Computed values

crystal  case  theory  remark  initial-state part of the C 1s shift (relative to C bonded to 2 H, C and Ru in gaseous Ru(dmbd)(CO)3, after adding the adsorbate-free surface's work function) [eV]
clean TiN(100) slab  C atom (in C8H10O2Ru; bonded to 2 H, C and Ru; one of 2 alike) of the adsorbed product of the step Ru(dmbd)(CO)3 → Ru(dmbd)(CO)2* + CO* (dmbd = 2,3-dimethylbutadiene), θ = 0.86 nm⁻²  r2SCAN ΔSCF on r2SCAN+rVV10 geometries  not checked against measurements; the product may have lower forms  -1.34